{"compound": "a-InGaZnO4 cooled at a rate of 3 × 10¹² K/s", "system": "O atom (bonded to 1 In, 2 Ga and 1 Zn at 1.83 to 2.27 Å), defect-free, quenched sample 1", "method": "r2SCAN with semicore states", "remark": "such values missed their lab check; a learned potential made the glass", "quadrupole coupling C_Q of ¹⁷O [MHz]": -2.69}
{"compound": "amorphous hydrogenated silicon carbonitride (a-SiCN:H) containing 21 at.% hydrogen (Si46N32C26H28 model)", "system": "one HCl molecule", "method": "transition-state theory on rev-vdW-DF2 on r2SCAN+rVV10 geometries", "remark": "not checked against measurements; the glass is a bond-switching model; for the intact gas, which may also react with the glass; may be too low, as a cell with no path isn't counted; uncertain by an order of magnitude or more; a real film may be far more permeable", "log10 of the permeability in mol/(m s Pa) (dilute gas, 200 °C, median from one cell)": -25.3, "log10 of the permeability in mol/(m s Pa) (dilute gas, 400 °C, median from one cell)": -22.2}
{"compound": "reaction cod* → cyclo[CH2CH2CHCHCH2CHCHCH]* + H* on Rh(111)", "system": "cod: 1,5-cyclooctadiene", "method": "RPBE//rev-vdW-DF2", "remark": "not checked against measurements", "reaction energy (each species adsorbed separately) [eV]": -0.46}
{"compound": "HfI4 on bare CoSi2(111) terminated by a Si-Co-Si trilayer", "system": "coverage 0.91 per nm², reacted: split into HfI3 (on Co and Si) and I (on Co and Si), 1 Hf-I bond opened", "method": "rev-vdW-DF2", "remark": "not checked against measurements; other products may be lower", "reactive adsorption energy from the gas (negative if exothermic) [eV]": -2.43}
{"compound": "O/Ru(10-10) (hcp Ru) at 16.3 O atoms/nm² after random deposition and annealing", "system": "mean of 2 samples, cut with its top layer 0.78 Å above the next, 92 Å² surface cell", "method": "r2SCAN + Boltzmann transport", "remark": "this method missed its lab check", "diffuseness 1 - p of electron scattering (share of drift momentum lost, 0 if specular)": 0.775, "added resistivity times thickness per surface of a thick film (averaged over current directions) [μΩ cm nm]": 5.24, "added resistivity times thickness per surface of a thick film (current along [1-210]) [μΩ cm nm]": 7.06, "added resistivity times thickness per surface of a thick film (current along [0001]) [μΩ cm nm]": 3.44}
{"compound": "OH-terminated amorphous Al2O3 (7.2 OH nm⁻²)", "system": "inhibitor layer of (dimethylamino)dimethyl(octyl)silane (bound by SiMe2(nOct)(NMe2) + H* → SiC10H23* + C2H7N), 1.11 nm² cell, 0.9 molecules per nm²", "method": "r2SCAN+rVV10", "remark": "one patch of a glass that a learned potential made; the slab has a lower form", "mean length of the Si-O bonds to the surface [Å]": 1.65, "mean Bader charge of a molecule's largest adsorbed fragment [e]": 0.84, "change in the cell's dipole moment from the uninhibited surface (positive if its positive end points outward) [e Å]": 0.00}
{"compound": "gaseous W2(O2CCF3)4 in the saturated vapor over solid W2(O2CCF3)4", "system": "molecules joined by long bonds, space group P-1, 1 formula unit per primitive cell, hypothetical packing copied from the Mo analogue", "method": "PBE0-D4//rev-vdW-DF2", "remark": "the same calculation in rev-vdW-DF2 missed its lab check on differences between like compounds; melting and decomposition are ignored; this method overstates metal-organics' vapor pressures, on average over tenfold; a very soft mode may overstate the entropy and pressure", "mole fraction (at the temperature where the vapor pressure is 1 Torr)": 1}
{"compound": "regular Si-Si bond with added 2 F near the interface of SiO2 on Si(001) (model 2)", "system": "1.9 Å into the Si from interface 1", "method": "HISS", "remark": "one site in one model; a metastable level in HSE06; the defect moves or rebonds away from this site; the same calculation in HSE06 missed its lab check", "transition level above valence band of Si (+2/+1) [eV]": 1.01}